Calculated properties

We ran HISS on a near-interface oxygen interstitial in SiO2/4H-SiC(11-20) (1.7 Å into the amorphous SiO2 from interface 1, bonded to 1 O + 1 Si at charge 0, bonded to 2 Si at charge -2, Fermi level at the VBM of 4H-SiC, against O2 molecules) (remark: one site in one model; not checked against measurements) and found that its formation energy (charge 0) is 0.69 eV.
We ran PBE0-D3(BJ)/SMD//B3LYP-D4 with 12 explicit outer waters on [Mg(H2O)6]²⁺ + Br⁻ = [MgBr(H2O)5]⁺ + H2O in aqueous solution (remark: the same calculation in ωB97M-V/SMD missed its lab check; the method's mean absolute error on like measurements is 3.3 log units) and found that its log10 of the binding constant at 25 °C is -2.6.
We ran HSE06//r2SCAN+rVV10 on initially adsorbate-free Si(111)-(2×2) with adatoms and rest atoms, bearing 2.0 adsorbed HF per nm² (1.53 nm^2 surface supercell) (remark: a rebuilt layer, which a real surface needn't reach; r2SCAN+rVV10 missed its lab check on level shifts) and found that its shift of the vacuum level from the unmodified surface (against the potential deep in the slab) is 0.34 eV.
When a vacant In site with 2 hydrogen atoms introduced, located close to where amorphous Al2O3 meets the (001) face of bixbyite In2O3 (3.7 Å past interface 1 into the bixbyite In2O3) is calculated with HSE06 (remark: one site in one model; a metastable level; this method missed its lab check), the transition level above valence band of bixbyite In2O3 (+2/+1) is 1.42 eV and the transition level above valence band of bixbyite In2O3 (+1/0) is 0.55 eV.
When the reaction Rh(acac)(cod)* → Rh(cyclo[CCH2CH2CHCHCH2CH2CH])(acac)* + H* on Rh(211) precovered with 7.9 O per nm² (1.78 nm² cell, acac: acetylacetonate, cod: 1,5-cyclooctadiene) is calculated with harmonic transition-state theory on rev-vdW-DF2 (remark: this method missed its lab check on clean surfaces' barriers; the surface itself rearranges; may be too fast, as any rise to the separated fragments isn't counted), the log10 of the forward rate constant in s⁻¹ (200 °C) is 3.2, the log10 of the forward rate constant in s⁻¹ (300 °C) is 4.9 and the log10 of the forward rate constant in s⁻¹ (400 °C) is 6.0.
We ran ωB97X-D3(BJ) on the gas-phase abstraction MoCp2Cl2 + H → MoCp2Cl + HCl and found that its reaction entropy at 298 K and 1 bar is 38.2 J/(mol K) and its zero-point contribution to the reaction enthalpy is 9.6 kJ/mol.
When a recoiling Sb atom in AlSb (space group F-43m) (bonded to 4 Al, 144-atom cell at 0 K, kicked along [0.32 -0.48 1], 26° from pointing at a bonded neighbour, on a line that passes 1.2 Å from the Al atom 2.4 Å ahead, one trajectory after a recoil of 14.3 eV) is calculated with r2SCAN (remark: not checked against measurements), the energy stored in the relaxed damage is 4.64 eV.
We ran r2SCAN on a Ga atom (neighbours O at 1.87, 1.88 and 1.93 Å; H at 1.53 Å; nearest metal Ga at 3.02 Å; 1.53 Å from the defect) at an O vacancy with one H 3.0 Å away (charge -1; as H on metal; the missing O was bonded to 2 Ga and 1 Zn; the metals nearest to the vacant site are Zn at 1.8 Å, In at 2.0 Å, In at 2.5 Å, Ga at 3.3 Å and Ga at 3.5 Å) in amorphous In-Ga-Zn-O (In:Ga:Zn = 2:3:1) (remark: not checked against measurements; a learned potential made the glass; metals trap two of the electrons, and in HSE06 such forms are almost never as stable as charge +1; includes a lasting rearrangement of the glass; without the cell's charged background, about 0.2 eV higher per unit of positive charge; with the core hole its sign may differ) and found that its initial-state Ga 1s binding-energy shift (relative to its element's mean in the defect-free film) is 0.24 eV and its initial-state Ga 1s binding-energy shift (relative to the same atom without the defect) is 0.00 eV.
When interstitial O (charge 0; 2.5 Å into the amorphous InGaZn4O7 from the interface; nearest its centre are O at 0.0 Å, In at 2.1 Å and In at 2.1 Å) in a stack of amorphous InGaZn4O7 with an amorphous Al2O3 overlayer is calculated with PBEsol on HSE06 geometries (remark: atoms' shifts narrowly missed their lab check; one small model of the interface; includes a wider rearrangement of the stack; atoms move off their sites), the initial-state In 3d binding-energy shift caused by the defect (one atom 2.1 Å from the defect's centre, the lower in value of 2 sorts there) is -0.02 eV, the initial-state In 3d binding-energy shift caused by the defect (one atom 2.1 Å from the defect's centre, the higher in value of 2 sorts there) is 0.05 eV, the initial-state In 3d binding-energy shift caused by the defect (one atom 2.2 Å from the defect's centre) is -0.10 eV, the initial-state O 1s binding-energy shift caused by the defect (one atom 2.7 Å from the defect's centre, the lower in value of 2 sorts there) is -0.16 eV, the initial-state O 1s binding-energy shift caused by the defect (one atom 2.7 Å from the defect's centre, the higher in value of 2 sorts there) is -0.08 eV and the initial-state O 1s binding-energy shift caused by the defect (one atom 2.8 Å from the defect's centre, the lower in value of 2 sorts there) is -0.15 eV.
When a shorted capacitor of polar (Pca21) Hf0.5Zr0.5O2 (001) between Rh(111) electrodes (8 cation planes thick, ordered alloy, fcc Rh strained to fit the film, abrupt single-domain model, polarization counted from cubic fluorite) is calculated with r2SCAN+rVV10 (remark: the same calculation in HSE06 missed its lab check; the electrode is strained by up to 5.4%), the hole barrier (interface that the polarization points toward) is 1.83 eV.
When the O_i–H_i complex in cubic Y2O3 (charge 0, spin 1/2, about C1 symmetry, nucleus: Y with 6 O at 2.25 to 2.30 Å, 4.18 Å from the atom with the most spin) is calculated with r2SCAN on HSE06 geometries (remark: this charge is never the stable one), the net spin on the atom (in its Voronoi cell) is 0.005 electrons.
We ran optB86b-vdW on a bilayer of α-In2Se3-type Al2Se3 (fourfold side down) on α-In2Se3-type Al2Se3 (fourfold side up) in AcBbA BaAcB stacking (stacking written from the bottom layer up, anion sites capitalized) (remark: not checked against measurements) and found that its interlayer shear mode of rigid layers is 12.5 cm-1 and its interlayer breathing mode of rigid layers is 26.3 cm-1.
When N-substituted ZnTe (F-43m, 3.12% N occupancy on the Te site, 5.6×10²⁰ cm⁻³) (non-SOC calculation, ordered array of charge-neutral dopants, undoped r2SCAN+rVV10 cell parameters) is calculated with TASK on r2SCAN geometries (remark: not checked against measurements), the energy of the conduction valley at L relative to the band edge (undoped host) is 0.259 eV and the change on doping in the energy of the conduction valley at L relative to the band edge is 0.571 eV.
We ran r2SCAN on BP (F-43m) at 6.25% Si occupancy of the P site (2.7×10²¹ Si atoms per cm³) (neutral dopants in a periodic supercell, undoped r2SCAN lattice parameters) (remark: not checked against measurements) and found that its mean linear lattice strain if the cell were freed is 0.144 %, its linear lattice strain per dopant density is 0.54 Å³ and its calculated change in the band gap from the dopants' lattice strain alone is 0.006 eV.
We ran r2SCAN on La replacing Hf in amorphous HfO2 between ruthenium (0001) electrodes (in a-HfO2, 5.4 Å from the outermost atomic plane of the electrode at interface 1, coordinated by 8 O, 10.5×10¹³ cm⁻²) (remark: one site in one model) and found that its charge state at the electrode's Fermi level is -1 e, its number of Bader electrons that the electrode gains from the defect is -0.42, its Bader charge of the La atom is 2.13 e and its length of the La atom's shortest bond, to O is 2.330 Å.
We ran CCSD(T)//ωB97X-D3(BJ) on gaseous ZrCl3(O2CH) (name: trichloro(formato)zirconium) (remark: not checked against measurements) and found that its vertical ionization energy is 11.61 eV, its adiabatic ionization energy is 10.69 eV, its vertical electron affinity is 0.94 eV, its adiabatic electron affinity is 1.42 eV and its anion vertical detachment energy is 1.92 eV.